{"formula": "spinel MgTi2O4", "case": "+2% [001] uniaxial strain, lateral dimensions fixed", "xc": "r2SCAN-L", "DOS within ~0.4 eV of E_F [states/eV per atom]": 0.644, "energy relative to the unstrained structure [meV atom⁻¹]": 2.957, "uniaxial normal stress (compression negative) [GPa]": 5.007}
{"formula": "cubic HfIrCoAl", "sg": "F-43m", "xc": "DFT (r2SCAN)", "unit-cell edge length a [Å]": 6.189, "ρ [g cm⁻³]": 12.79, "mean nearest-neighbour distance [Å]": 2.680}